First-principles data

We ran r2SCAN on the (101) surface plane of tetragonal La₂Sb (space group P4/nmm, no. 129) (8.2 Å slab) and found that its vacuum work function is 2.34 eV.
We ran PBEsol on a neutral Cu vacancy in InCuGa2O4 (space group C2/m) (32-atom cell) and found that its density of states within about 0.4 eV of the Fermi energy is 0.125 states/eV per atom.